{"compound": "CaCeH5", "space_group": "I41md", "method": "DFT (r2SCAN)", "DOS-weighted average of E − E_F over occupied Ce 4f states [eV]": -0.37}
{"compound": "LiCo6Ge6", "space_group": "P6/mmm, #191", "method": "DFT (r2SCAN)", "DOS-weighted average of E − E_F over occupied Co 3d states [eV]": -1.95, "DOS-weighted average of E − E_F over occupied Ge 4s states [eV]": -9.12, "DOS-weighted average of E − E_F over occupied Ge 4p states [eV]": -4.06}
{"compound": "RbUS2", "space_group": "R-3m, #166", "method": "r2SCAN+rVV10", "DOS-weighted average of E − E_F over occupied S 3p states [eV]": -3.89}
{"compound": "ZrBr", "space_group": "R-3m, #166", "method": "r2SCAN+rVV10", "DOS-weighted average of E − E_F over occupied Zr 4d states [eV]": -2.42}